Simulation summary

We ran PET-MAD on the (121) face of MoLaO₃ [Pnma, #62] and found that its adsorption energy of whole N2 by a learned potential, which relaxed the structures is -1.58 eV.
We ran PET-MAD on the (111) surface of HfIr3 [Pm-3m] and found that its adsorption energy of whole N2 by a learned potential, which relaxed the structures is -0.95 eV.
When the (103) surface of ZrNi2Si2 [I4/mmm] is calculated with PET-MAD, the adsorption energy of whole N2 by a learned potential, which relaxed the structures is -0.54 eV.
We ran PET-MAD on the (0001) surface of PuNi2Ga [P63/mmc] and found that its adsorption energy of whole N2 by a learned potential, which relaxed the structures is -1.97 eV.